DFT results

According to HSE06 on a learned potential's paths, Ca migration by the vacancy mechanism in CaWO4 (space group I41/a) (charge: 2, path: the easiest) has a migration energy of 1.79 eV. At the HSE06 level, Hf migration by the vacancy mechanism in HfO2 (monoclinic, charge -4) (remark: not checked against measurements) shows a migration barrier for a nearest-neighbor hop of 3.31 Å of 2.25 eV. At the r2SCAN level, Sb migration by the interstitial mechanism in GeO2 (space group P42/mnm) (rutile, charge +3) shows a barrier to long-range migration in three dimensions of 2.68 eV. According to RPA+ on HSE06's orbitals, Pt migration by the interstitial mechanism in BN (zinc-blende, charge 0) (remark: HSE06's own value at that k-point differs by 0.35 eV from that with the cell's usual sampling, so the defect's levels disperse or its state differs; this method missed its lab check) has an E_mig for diffusion in three dimensions of 4.12 eV.